{"compound": "Sn3Ge2S10", "space_group": "P-3m1", "method": "r²SCAN+rVV10", "remark": "without LO-TO splitting", "highest optical phonon frequency at Γ [cm⁻¹]": 381}
{"compound": "Zn4Se3Te", "space_group": "P3m1", "method": "r²SCAN", "remark": "without LO-TO splitting", "highest optical phonon frequency at Γ [cm⁻¹]": 235}
{"compound": "SrPdGa", "space_group": "P-6m2", "method": "r²SCAN", "crystal density [g cm⁻³]": 5.925, "⟨dNN⟩ [Å]": 2.796, "a [Å]": 4.337, "lattice parameter c [Å]": 4.537, "mean distance between the gallium site and the 3 closest atoms [Å]": 2.504}
{"compound": "YInGe2O7", "space_group": "C2", "method": "M05", "calculated energy gap [eV]": 5.84}
{"compound": "Ge7C", "space_group": "Amm2", "method": "GGA-PBEsol", "K0 [GPa]": 78}
{"compound": "Au3Cu", "space_group": "Pm-3m", "method": "EAM (force field)", "lowest zone-centre optic mode frequency (negative when imaginary) [cm⁻¹]": 82.80}
{"compound": "CoPtSe4", "space_group": "P2/m", "system": "[010] axis strained uniaxially by +1.5%", "method": "PBEsol+DMFT", "calculated energy gap [eV]": 0.00}
{"compound": "BeCN2", "space_group": "I-4m2", "system": "+1.5% biaxial strain parallel to (001)", "method": "GGA-PBEsol", "energy relative to the unstrained structure [meV/atom]": 1.966, "mean biaxial stress (tension positive) [GPa]": 2.639}
{"compound": "zinc-blende BeS", "method": "r²SCAN", "remark": "without LO-TO splitting", "highest optical phonon frequency at Γ [cm⁻¹]": 564}
{"compound": "TiPtNiZn", "space_group": "F222", "method": "r²SCAN", "volume [A^3/atom]": 13.5}
{"compound": "HfZrNiS4", "space_group": "Cm", "method": "r²SCAN", "lowest zone-centre optic mode frequency (negative when imaginary) [cm⁻¹]": 94.68}
{"compound": "Hg3ZnTe4", "space_group": "Amm2", "system": "at p = 1 GPa", "method": "GGA-PBEsol", "lowest zone-centre optic mode frequency (negative when imaginary) [cm⁻¹]": 12.88}